First-principles data

r2SCAN+U predicts that MgTi2(PO4)3 (space group R-3c, no. 167) has an avg. Bader vol. (Mg) of 5.2 Å³, an avg. Bader vol. (Ti) of 7.4 Å³, an avg. Bader vol. (P) of 2.8 Å³ and an avg. Bader vol. (O) of 15.7 Å³. r2SCAN predicts that SrB4O7 (space group Pmn21) has an avg. Bader vol. (Sr) of 15.6 Å³, an avg. Bader vol. (B) of 1.2 Å³ and an avg. Bader vol. (O) of 11.5 Å³. r2SCAN gives AgAl5Se8 (space group C2) an avg. Bader vol. (Ag) of 22.5 Å³, an avg. Bader vol. (Al) of 6.5 Å³ and an avg. Bader vol. (Se) of 36.6 Å³. r2SCAN gives Ba6Bi2Te3O18 (space group Immm) an avg. Bader vol. (Ba) of 23.7 Å³, an avg. Bader vol. (Bi) of 16.0 Å³, an avg. Bader vol. (Te) of 8.5 Å³ and an avg. Bader vol. (O) of 14.5 Å³.